Computed values

Calculations on ReW2MoO12 (P4mm) with MACE-MPA-0 (machine-learned potential) (remark: doubtful: the cell and its end members may not have kept one structure) yield a ΔH_mix relative to W3MoO12 (P4mm) and Re3MoO12 (P4mm) of 9.139 meV per atom.